DFT results

1. amorphous Al2O3 with 7.2 OH/nm², reaction O-H* + MoO2Cl2 → O-MoO2Cl* + HCl at a full inhibitor layer of bis(dimethylamino)dimethylsilane (bound by SiMe2(NMe2)2 + H* → SiC4H12N* + C2H7N; 1.8 per nm²), less one molecule per cell,, in-plane cell area 1.11 nm²: HSE06-D3(BJ)//r²SCAN+rVV10 (remark: not checked against measurements; one patch of a glass that a learned potential made; the slab has a lower form) ΔE_TS (vs. separated reactants) -0.85 eV, activation barrier relative to the adsorbed state 0.69 eV, adsorbed-product state energy with respect to the isolated reactants -1.43 eV, energy of the separated products relative to the separated reactants -0.93 eV
2. the aqueous cleavage of the Si-O bond of SiH(SiH3)2-OH (a cluster model of silicon) by F⁻, 3 further explicit waters, etchant at 1 mol/L, associative path: DLPNO-CCSD(T)/CBS//B3LYP-D4 plus ωB97M-V/SMD solvation (remark: this method missed its lab check) Gibbs free energy of the reactant complex relative to the separated reactants at 25 °C 23.3 kJ mol⁻¹, G(TS1) − G(separated reactants) for Si–F formation at 25 °C 51.4 kJ mol⁻¹, free energy ΔG of the reaction intermediate referenced to infinitely separated reactants (adduct, 25 °C) 40.6 kJ mol⁻¹, G_rel of the second TS (Si–O bond rupture with 2 H transfers, 25 °C, isolated reactants = 0) 92.8 kJ mol⁻¹, Gibbs free energy of the product complex relative to the separated reactants at 25 °C 40.3 kJ mol⁻¹
3. indium zinc oxide (amorphous, 1 In per 3 Zn), In atom (bonded to 5 O; 2.79 Å from the defect) at interstitial H (charge -1; as a hydroxyl; nearest metals Zn at 2.6 Å, In at 2.7 Å, In at 2.8 Å, Zn at 2.9 Å and Zn at 2.9 Å): DFT-r2SCAN (remark: not checked against measurements; a learned potential made the glass; it may ionize in a larger cell; metals trap two of the electrons, and in HSE06 such forms are almost never as stable as charge +1; without the cell's charged background, about 0.2 eV higher per unit of positive charge; with the core hole its sign may differ) In 1s binding energy shift in the initial-state approximation, relative to the In mean in the pristine film 0.24 eV, initial-state In 1s core-level binding energy shift relative to the same atom in the defect-free structure 0.02 eV
4. NH2/NH-terminated β-Si3N4(0001) (6.0 NH2/nm², 6.0 NH/nm²), etch step (*N)SiF3 + H2(g) → *NH + SiHF3(g) (H2 breaking the last Si-N back bond; once the site has reacted with 2 HF; the site also has a dative bond), A_cell = 1.50 nm²: r²SCAN+rVV10 (remark: the reference surface relaxed to a lower form) slab HOMO energy vs. vacuum before the reaction step -4.98 eV, lowest unoccupied level of the slab relative to the vacuum level before reaction -0.92 eV, transition-state shift in the cell's outward dipole moment, referenced to the surface before the step -0.33 e Å
5. an O vacancy with added 2 H near the interface of SiO2 on the polar faces of 4H-SiC, 0.9 Å into the amorphous SiO2 from interface 1, the Si face, (0001), of 4H-SiC against SiO2: DFT-r2SCAN (remark: one site in one model; this method missed its lab check) Si-H bond length, charge state 0 1.455 angstrom, harmonic Si-H stretch wavenumber, charge state 0 2376 1/cm, Si-H stretching-mode wavenumber including anharmonicity, charge state 0 2316 1/cm, harmonic Si-D stretch wavenumber at charge state 0 1710 1/cm, anharmonically corrected Si-D stretch wavenumber for charge state 0 1678 1/cm
6. a single Ru adatom on graphene under 3% of biaxial tension: r²SCAN+rVV10 (remark: this method missed its lab check on metal adatoms) adsorption energy referenced to the isolated gas-phase atom (negative if bound) -1.788 eV
7. Hf0.5Zr0.5O2 in the polar orthorhombic Pca2_1 structure doped with Ge at 6.25% of cation sites and containing uncompensated O vacancies at 1.56% of O sites, 0 GPa, one Hf15Zr15Ge2O63 quasirandom supercell, spatially uniform +P to −P switching, cross-plane oxygen motion through Pbcm: DFT-PBEsol (remark: not checked against measurements) transition-state energy for polarization switching, relative to the initial polar state 145.6 meV per formula unit, energy offset of the reversed-polarization state from the starting state, without dopant migration 4.9 meV per formula unit, switched charge density along c divided by two (P_s) 71.8 μC cm⁻²
8. elementary step SiI3CH3* → SiI2CH3* + I* on the Si-terminated (011) surface of PtSi (axes b < a < c): rev-vdW-DF2 (remark: this method missed its lab check) activation energy from the adsorbed reactant 0.15 eV, E_TS relative to the gas-phase reactant -0.54 eV
9. Cl-covered Si(001)-2×1, reaction P(SiH3)3(g) + Cl* → P(SiH3)2* + SiH3Cl(g) (exchange with a surface group; the two bonds swap partners) at a surface Ge atom next to Si, in-plane supercell area 2.36 nm²: ωB97M-V//r²SCAN+rVV10 (remark: not checked against measurements) E_a from the adsorbed state 0.86 eV, relative energy of the transition state (zero = separated reactants) 0.47 eV, reverse barrier from the adsorbed products 0.79 eV
10. gaseous La(iPr-fmd)2, name: bis(N,N'-diisopropylformamidinato)lanthanum: ωB97X-D3(BJ) E_ZPE 11.799 eV
11. OH-covered bixbyite In2O3(111), bridging OH site density 3.4 per nm², reaction O-InMe2* + O → O-InMe(CH2)* + OH (hydrogen abstraction by a radical; following O-H* + InMe3 → O-InMe2* + CH4; the grafted In is bonded to one O and one OH of the surface), in-plane supercell area 1.78 nm²: ωB97M-V//r²SCAN+rVV10 (remark: not checked against measurements) overall reaction energy, from separated reactants to separated products 0.01 eV
12. Si(OEt)4 adsorbed on Si(100)-(2×1), with one H on each dimer atom, molecular adsorption, coverage 0.85 nm⁻²: HSE06-D3//r²SCAN+rVV10 (remark: not checked against measurements) adsorption energy (negative if bound) -0.71 eV
13. elementary step CH2C* + O* → CHC* + OH* on Mo(111): harmonic transition-state theory on RPBE//rev-vdW-DF2 log10 of the forward rate constant in s⁻¹ at 200 °C, per site at unit coverages 4.5, log10 of the forward rate constant in s⁻¹ at 300 °C, per site at unit coverages 5.9, log10 of the forward rate constant in s⁻¹ at 400 °C, per site at unit coverages 7.0, 300 °C reverse rate constant per site at unit coverages, log10(k/s⁻¹) 4.6
14. Ti–O bond-breaking step in the wet etching of TiO2 (modeled by the Ti(OH)3-OTi(OH)3 cluster) by aqueous HO2⁻ with retention of the etchant's O–O bond, 3 additional explicit waters, etchant concentration 1 mol/L, via initial coordination of the entering group to the metal: ωB97M-V/SMD//B3LYP-D4 (remark: this method missed its lab check; the change with temperature is unreliable; the metal has fewer neighbors than in many solids, so may react far more easily than its film; the metal may hold too few waters; ωB97M-V's barriers on metals are below measured ones; forms with a further bridge, which can be much lower, were left out) maximum Gibbs energy rise from the reactants or any minimum to a later transition state at 80 °C 46.7 kJ mol⁻¹, per-bond log10 TST rate (rate in s⁻¹) for 1 M etchant at T = 80 °C 6.0
15. hydroxylated monoclinic HfO2(-111) with 2.3 terminal and 2.3 bridging OH/nm², reaction O-H* + AlEt3 → O-AlEt2* + C2H6 (first ligand exchange), in-plane supercell area 1.31 nm²: ωB97M-V//r²SCAN+rVV10 (remark: not checked against measurements; other bonds change too) overall reaction energy, from separated reactants to separated products -3.18 eV, energy of the adsorbed products relative to the separated reactants, before desorption -2.66 eV
16. bare (100) face of TiN, C atom (in C3H9Si; bonded to 3 H and Si; one of 3 alike) of the adsorbed product of the step SiMe3(NMe2) → SiMe3* + NMe2*, adsorbed at a surface density of 0.86 × 10¹⁴ per cm²: r²SCAN+rVV10 (remark: the product may have lower forms) d_min(C–H) 1.09 angstrom, longest C–H bond length 1.10 angstrom, r(C-Si) 1.88 angstrom, height along the surface normal, measured from the adsorbate-free slab's topmost heavy atom 2.9 angstrom
17. B2 RuAl in Pm-3m, Al on Ru's site: DFT-PBEsol (remark: not checked against measurements) isotropic elastic dipole (positive for lattice expansion) 4.4 eV
18. electron-induced fragmentation of a free Pd(OAc)2 molecule into Pd(OAc) + OAc⁺ + 2e⁻ with the ion in a rearranged structure: PBE0-D3(BJ)//ωB97X-D3(BJ) (remark: not checked against measurements) thermodynamic threshold energy at 0 K 11.20 eV
19. gas-phase dissociative electron attachment e⁻ + NMe2Pr → (CH3)2NCHCH2CH3 + H⁻, parent molecule: N,N-dimethylpropylamine: PBE0-D3(BJ)//ωB97X-D3(BJ) (remark: not checked against measurements) thermodynamic threshold energy at 0 K 3.12 eV
20. the reaction RuCp2* → Ru(cyclo[CCHCHCHCH])(Cp)* + H* on Ru(0001) precovered with 7.5 H per nm², 1.59 nm² cell: harmonic transition-state theory on optB88-vdW//rev-vdW-DF2 (remark: the same calculation in rev-vdW-DF2 missed its lab check on clean surfaces' barriers; any barrier to entering the layer is left out; may be too fast, as any rise to the separated fragments isn't counted) log10 of the unblocked reaction probability per gas-surface encounter at 300 °C (no blocking by the layer) 0.0
21. OH⁻ attack on a WO2(OH)-OWO2OH cluster representing WO3 with W–O bond rupture in aqueous medium, hydrolytic pathway, 1 M etchant, 2 added explicit waters: ωB97M-V/SMD//B3LYP-D4 (remark: this method missed its lab check; the metal has fewer neighbors than in many solids, so may react far more easily than its film; the metal may hold too few waters; ωB97M-V's barriers on metals are below measured ones; forms with a further bridge, which can be much lower, were left out) gas-phase electronic energy component of the Gibbs free energy of activation at 25 °C -5.6 kJ mol⁻¹, implicit-solvent correction to the activation free energy at 25 °C 27.6 kJ mol⁻¹, ΔZPE‡ at 25 °C -8.2 kJ mol⁻¹, thermal enthalpy contribution to the Gibbs free energy of activation at 25 °C 0.5 kJ mol⁻¹, entropy correction (-TΔS) to the Gibbs activation energy at 25 °C -1.6 kJ mol⁻¹
22. gaseous GeH2(OH)⁻, singlet, anion of: dihydrido(hydroxo)germanium: ωB97X-D3(BJ) net Hirshfeld charge on the Ge atom -0.27 e, Hirshfeld charge on each terminal H atom bonded to the central Ge -0.19 e, Hirshfeld charge on the OH ligand -0.35 e
23. the reaction HCN* → CH* + N* on Si-terminated C54-TiSi2(111): RPBE//rev-vdW-DF2 (remark: not checked against measurements) reaction energy for separately adsorbed reactants and products -0.80 eV
24. addition reaction OsO4 + NH3 → OsO2(NH2O)(OH) in the gas phase: ωB97M-V//ωB97X-D3(BJ) Eckart tunnelling factor κ at 100 °C for the highest TS 1.6, Eckart tunnelling factor κ at 200 °C for the highest TS 1.3, Eckart tunnelling factor κ at 300 °C for the highest TS 1.2, Eckart tunnelling factor κ at 400 °C for the highest TS 1.2
25. gas-phase reaction Sc(thd)3 → Sc(thd)2 + thd, thd: 2,2,6,6-tetramethyl-3,5-heptanedionato: PBE0-D3(BJ) Sc-O bond length to the leaving ligand in the reactant 2.085 angstrom, summed Wiberg-Mayer bond order to the departing ligand 0.84, q_Bader(LG), reactant (LG = leaving group) -0.75 e, ΔE_elec for dissociation into unrelaxed fragments 618 kJ mol⁻¹
26. the reaction RhO(Cp)* → Rh(Cp)* + O* on Rh(111): optB88-vdW//rev-vdW-DF2 (remark: the same calculation in rev-vdW-DF2 missed its lab check) activation energy from the adsorbed reactant 0.14 eV
27. Si–N bond cleavage by aqueous H2PO4⁻ in the silicon nitride cluster model Si(OH)3-NHSiH3, associative attack at 1 molar etchant, with 3 more water molecules included explicitly: r²SCAN-D4/SMD//B3LYP-D4 (remark: this method missed its lab check; ωB97M-V's Si-N barriers are far below those from measured etch rates) maximum Gibbs energy rise from the reactants or any minimum to a later transition state at 25 °C 57.0 kJ mol⁻¹, per-bond log10 TST rate (rate in s⁻¹) for 1 M etchant at T = 25 °C 2.8
28. amorphous SiO2 with 4.1 OH per nm², tetrakis(dimethylamido)hafnium adsorbed on a full inhibitor layer of butyl(dimethylamino)dimethylsilane (bound by SiMe2(nBu)(NMe2) + H* → SiC6H15* + C2H7N; 2.1 per nm²), 1.45 nm² cell: r²SCAN+rVV10 (remark: not checked against measurements; one patch of a glass that a learned potential made; the slab has a lower form) energy change on adsorption of the intact molecule (negative if bound) -0.83 eV
29. an isolated pair of neutral Ru and Xe atoms, lowest electronic state found, spin-unrestricted: scalar-relativistic MP2 (remark: unlike r2SCAN's) net number of unpaired spins at a separation of 0.5 Å 2, net number of unpaired spins at a separation of 2.6 Å 2
30. gas-phase dissociation GaH3(SMe2) → GaH3 + Me2S: ωB97M-V//ωB97X-D3(BJ) (remark: not checked against measurements) 0 K bond dissociation energy 0.71 eV
31. an NbOI2-type monolayer of NbOCl2, at +2% strain along the halogen-bridged axis with the other axis held, relaxed from a polar start: DFT-r2SCAN (remark: not checked against measurements) 2D stress along the metal-oxygen chain axis (positive if tensile) 0.12 N/m, 2D stress along the halogen-bridged axis (positive if tensile) 1.42 N/m
32. gas-phase electron-impact dissociative ionization GeH2(C2H4) + e⁻ → C2H4⁺ + GeH2 + 2e⁻: PBE0-D3(BJ)//ωB97X-D3(BJ) (remark: not checked against measurements) thermodynamic threshold energy at 0 K 11.13 eV